First-principles data

Formula; Space group; System; Method; Volume [Å³ per atom]
Fe2RhCo; #225; -; SevenNet-0 (machine-learned potential); 12.9
In2AlP2As; #156; -1.5% biaxial strain in the (0001) plane; GFN1-xTB (tight binding); 24.1
TaNb2N3; #164; at 2.5 GPa; DFT (PBE); 10.7
WMoO6; Amm2; -1% biaxial strain in the (001) plane; DFT (PBE); 14.3